{"formula": "CsMo3S3", "sg": "P6_3/m", "case": "Ru at the Mo position, 1 out of 12", "xc": "PET-OMat-S+D3(BJ) (machine-learned potential)", "substitutional energy [eV]": 0.8}
{"formula": "orthorhombic SiS2", "sg": "Ibam", "case": "Fe substituting for Si, 1 in 16", "xc": "DFT-r2SCAN", "total magnetic moment per cell [Bohr magnetons]": 4, "maximum atom-resolved spin moment [Bohr magnetons]": 3.164}
{"formula": "InGaPSb", "sg": "P3m1", "case": "(11-20) surface, 6.3 Å film", "xc": "DFT-PBEsol", "electron affinity (EA) [eV]": 4.7}
{"formula": "BiAsSe", "sg": "Pnma", "xc": "PBEsol+D3(BJ)", "average DOS within approximately ±0.4 eV of the Fermi level [states/eV per atom]": 0.113}
{"formula": "Co2Ni", "sg": "I41/amd", "case": "(001) surface, 15.5 Å film", "xc": "DFT-HSE06", "remark": "doubtful: it includes the strain energy of another functional's geometry", "γ_surf [J/m2]": 1.3}
{"formula": "Sc8TaSbS4", "sg": "Amm2", "xc": "vdW-DF-cx", "remark": "doubtful: it includes the strain energy of another functional's geometry", "Sc4SbS2–Sc4TaS2 mixing energy (Cmcm endmembers as reference) [meV atom⁻¹]": -2.138}
{"formula": "La4SbSe2S", "sg": "Imma", "case": "neutral Sb on the S site, 32 atoms per supercell", "xc": "DFT-PBEsol", "average DOS within approximately ±0.4 eV of the Fermi level [states/eV per atom]": 0.500}
{"formula": "Pb2Cd2SnSe5(11-20) surface", "sg": "R-3m", "case": "6.3 Å thick", "xc": "DFT-r2SCAN", "average nearest-neighbor distance [Å]": 2.697, "film thickness measured between the outermost atomic centers [Å]": 4.513, "shortest nearest-neighbor distance [Å]": 2.534}
{"formula": "Be2Zn5S4Se3", "sg": "R3m", "case": "Bi at the Se position (site 1 of 3), 1 out of 9", "xc": "DFT-PBEsol", "remark": "doubtful: the moment doesn't fit the electron count, so bands are partly filled on this k-mesh", "total magnetic moment per cell [Bohr magnetons]": 0.721, "maximum atom-resolved spin moment [Bohr magnetons]": 0.115}
{"formula": "ZrCuGe", "sg": "I4/mmm", "xc": "DFT-PBEsol", "average DOS within approximately ±0.4 eV of the Fermi level [states/eV per atom]": 0.359, "Voigt–Reuss–Hill shear modulus [GPa]": 87.84, "VRH Young's modulus [GPa]": 219.4, "elastic stiffness constant C11 [GPa]": 244.2, "elastic stiffness constant C12 [GPa]": 114.2, "elastic stiffness constant C13 [GPa]": 76.61}
{"formula": "Co2Pd5Ni4", "sg": "P2/m", "xc": "DFT-r2SCAN", "average DOS within approximately ±0.4 eV of the Fermi level [states/eV per atom]": 0.978, "spin polarisation of the electronic states near the Fermi level [%]": -62.63, "maximum atom-resolved spin moment [Bohr magnetons]": 2.043}
{"formula": "Sr2CaPbSe4", "sg": "P2/m", "case": "neutral Ca on the Pb site, 32 atoms per supercell", "xc": "DD-RSH-CAM", "computed widest DOS gap near the Fermi level EF [eV]": 3.358, "computed electronic gap between occupied and empty levels [eV]": 3.358}
{"formula": "Ca2LaRuO6", "sg": "Pc", "case": "Cl at the O position (site 4 of 6), 1 out of 24", "xc": "HSE12s", "remark": "not the ground state; doubtful", "computed widest DOS gap near the Fermi level EF [eV]": 1.653}
{"formula": "Rh7Co", "sg": "Fm-3m", "case": "Ag substituting for Rh (next to 12 Rh), 1 in 28", "xc": "PBEsol+DMFT", "remark": "not the ground state", "maximum long-time d-shell magnetic moment in the paramagnetic phase [Bohr magnetons]": 1.278, "instantaneous d-shell moment (maximum over sites) [Bohr magnetons]": 1.851}
{"formula": "ZrTiN2(10-10) surface", "sg": "P-3m1", "case": "3.6 Å thick", "xc": "DFT (LDA)", "average DOS within approximately ±0.2 eV of the Fermi level [states/eV per atom]": 0.717}
{"formula": "W2Mo3Se10", "case": "S at the Se position (site 2 of 5) in a sheet, 1 out of 20", "xc": "DFT-HSE06", "remark": "doubtful", "ionization energy [eV]": 5.7}